First-principles data

PBEsol run on rhombohedral ordered Sc0.5Ga0.5N (space group R-3m), neutral N vacancy (V_N), simulation box of 28 atoms finished: mean radial shift ⟨Δr⟩ of the defect's first neighbours (negative if inward) = 0.047 angstrom, maximum change in position of a host atom = 0.060 angstrom
r2SCAN run on Si2CGe (space group R3m), neutral C vacancy (site 1 of 2), 32-atom cell finished: mean radial shift ⟨Δr⟩ of the defect's first neighbours (negative if inward) = -0.217 angstrom, maximum change in position of a host atom = 0.929 angstrom
r2SCAN run on orthorhombic V2Nb2CN3 (space group Imm2), neutral N vacancy (Vac_N) (next to 3 Nb and 3 V), simulation box of 32 atoms finished: mean radial shift ⟨Δr⟩ of the defect's first neighbours (negative if inward) = 0.034 angstrom, maximum change in position of a host atom = 0.100 angstrom
PBEsol run on orthorhombic ordered Sn0.125Si0.375Ge0.5 (space group Pmm2), neutral Ge vacancy (V_Ge) (next to 2 Si and 2 Sn), simulation box of 32 atoms finished: mean radial shift ⟨Δr⟩ of the defect's first neighbours (negative if inward) = -0.373 angstrom, maximum change in position of a host atom = 0.556 angstrom
PBE+D3(BJ) run on trigonal ordered W0.25Mo0.75SSe (space group P3m1), neutral S vacancy (V_S) (site 3 of 4), simulation box of 36 atoms finished: mean radial shift ⟨Δr⟩ of the defect's first neighbours (negative if inward) = 0.007 angstrom, maximum change in position of a host atom = 0.088 angstrom
PBEsol run on hexagonal ZnCu6Ge (space group P-6m2), neutral Cu vacancy (V_Cu) (site 2 of 2), simulation box of 24 atoms finished: mean radial shift ⟨Δr⟩ of the defect's first neighbours (negative if inward) = -0.029 angstrom, maximum change in position of a host atom = 0.099 angstrom
PBE run on orthorhombic ordered Zr0.5Ti0.5GeSi (space group F222), neutral Ge antisite on the Ti site (Ge_Ti), simulation box of 36 atoms finished: mean radial shift ⟨Δr⟩ of the defect's first neighbours (negative if inward) = 0.134 angstrom, maximum change in position of a host atom = 0.176 angstrom
PBE+D3(BJ) run on monoclinic As2Se3 (space group C2/m), neutral Se vacancy (V_Se) (site 1 of 3), simulation box of 30 atoms finished: mean radial shift ⟨Δr⟩ of the defect's first neighbours (negative if inward) = -0.134 angstrom, maximum change in position of a host atom = 0.484 angstrom
r2SCAN run on tetragonal Ga4Ti2Zr (space group I4/mmm), neutral Ti vacancy (V_Ti), simulation box of 28 atoms finished: mean radial shift ⟨Δr⟩ of the defect's first neighbours (negative if inward) = -0.067 angstrom, maximum change in position of a host atom = 0.078 angstrom
PBEsol run on orthorhombic ordered Al0.5In0.5P0.5Sb0.5 (space group Pmm2), neutral P antisite on the Al site (P_Al), simulation box of 32 atoms finished: mean radial shift ⟨Δr⟩ of the defect's first neighbours (negative if inward) = -0.008 angstrom, maximum change in position of a host atom = 0.240 angstrom
r2SCAN run on Sn3Ge5Si4 (space group P3m1), neutral Ge vacancy (site 5 of 5), 36-atom cell finished: mean radial shift ⟨Δr⟩ of the defect's first neighbours (negative if inward) = -0.503 angstrom, maximum change in position of a host atom = 0.552 angstrom
PBE run on AgAl5S8 (space group F-43m), neutral Ag-on-S antisite (next to 1 Ag and 3 Al), 28-atom cell finished: mean radial shift ⟨Δr⟩ of the defect's first neighbours (negative if inward) = 0.222 angstrom, maximum change in position of a host atom = 0.721 angstrom
rev-vdW-DF2 run on 2H-WSe2, neutral Se vacancy (V_Se), simulation box of 24 atoms finished: mean radial shift ⟨Δr⟩ of the defect's first neighbours (negative if inward) = -0.081 angstrom, maximum change in position of a host atom = 0.100 angstrom
PBEsol run on trigonal Al2NbTi3C2 (space group P3m1), neutral C vacancy (V_C) (next to 6 Ti), simulation box of 32 atoms finished: mean radial shift ⟨Δr⟩ of the defect's first neighbours (negative if inward) = 0.063 angstrom, maximum change in position of a host atom = 0.064 angstrom
PBEsol run on spinel In2ZnO4 (space group Fd-3m), neutral Zn vacancy (V_Zn), simulation box of 28 atoms finished: mean radial shift ⟨Δr⟩ of the defect's first neighbours (negative if inward) = 0.154 angstrom, maximum change in position of a host atom = 0.154 angstrom
PBE run on WNb2 (space group P-3m1), neutral W vacancy, under +1% of biaxial strain in the (0001) plane ({111} on the underlying cubic axes), 27-atom cell finished: mean radial shift ⟨Δr⟩ of the defect's first neighbours (negative if inward) = -0.045 angstrom, maximum change in position of a host atom = 0.068 angstrom
PBEsol run on Si4Ge3C (space group P-43m), neutral C vacancy, 64-atom cell finished: mean radial shift ⟨Δr⟩ of the defect's first neighbours (negative if inward) = -0.240 angstrom, maximum change in position of a host atom = 0.240 angstrom
PBEsol run on tetragonal ReWO6 (space group P4/mmm), neutral Re vacancy (V_Re), simulation box of 32 atoms finished: mean radial shift ⟨Δr⟩ of the defect's first neighbours (negative if inward) = 0.055 angstrom, maximum change in position of a host atom = 0.218 angstrom
PBE run on dhcp Al (space group P63/mmc), neutral Al vacancy (site 2 of 2), 48-atom cell finished: mean radial shift ⟨Δr⟩ of the defect's first neighbours (negative if inward) = -0.050 angstrom, maximum change in position of a host atom = 0.061 angstrom
r2SCAN run on A15 Mo3Os (space group Pm-3n), neutral Mo vacancy, 32-atom cell finished: mean radial shift ⟨Δr⟩ of the defect's first neighbours (negative if inward) = -0.052 angstrom, maximum change in position of a host atom = 0.145 angstrom
PBEsol run on tetragonal MnSr2O4 (space group I4/mmm), neutral Mn vacancy (V_Mn), simulation box of 28 atoms finished: mean radial shift ⟨Δr⟩ of the defect's first neighbours (negative if inward) = 0.185 angstrom, maximum change in position of a host atom = 0.286 angstrom
PBE+D3(BJ) run on HfZrS2Te2 (space group P3m1), neutral Hf-on-Zr antisite, 24-atom cell finished: mean radial shift ⟨Δr⟩ of the defect's first neighbours (negative if inward) = -0.029 angstrom, maximum change in position of a host atom = 0.030 angstrom
r2SCAN run on B1 LaSb, neutral La vacancy (V_La), simulation box of 32 atoms finished: mean radial shift ⟨Δr⟩ of the defect's first neighbours (negative if inward) = 0.049 angstrom, maximum change in position of a host atom = 0.049 angstrom
PBEsol run on monoclinic NbTaO5 (space group Pm), neutral Nb vacancy (V_Nb), simulation box of 28 atoms finished: mean radial shift ⟨Δr⟩ of the defect's first neighbours (negative if inward) = 0.346 angstrom, maximum change in position of a host atom = 1.376 angstrom